Calculated properties

1. gaseous WMe, name: methyltungsten: binary-encounter-Bethe (BEB) theory on G0W0 levels//ωB97X-D3(BJ) (remark: not checked against measurements) total ionization cross section at an incident electron energy of 8 eV 0.151 Å², total ionization cross section at an incident electron energy of 10 eV 1.27 Å², total ionization cross section at an incident electron energy of 12 eV 2.55 Å², total ionization cross section at an incident electron energy of 15 eV 4.38 Å², total ionization cross section at an incident electron energy of 20 eV 6.88 Å², total ionization cross section at an incident electron energy of 30 eV 9.66 Å²
2. m-HfO2, Al(Hf)–W(Hf), charge 0, spin 1/2, about C1 symmetry, nucleus: O with 1 W at 1.93 Å and 2 Hf at 2.16 Å, 1.93 Å from the atom with the most spin: r2SCAN on HSE06 geometries (remark: the sign means little, as η is near 1) ¹⁷O nuclear quadrupole coupling e²Qq/h -2.29 MHz